Simulation summary

## Ca3Pt2Rh2Ge4 (Immm), neutral Pt vacancy, 33-atom cell
r2SCAN+D3(BJ)-ATM results
density of states within about 0.4 eV of the Fermi level: 0.385 states/eV per atom

## titanium cobalt germanide (TiCoGe) (Pnma)
BEEF-vdW results
density of states within about 0.4 eV of the Fermi level: 0.810 states/eV per atom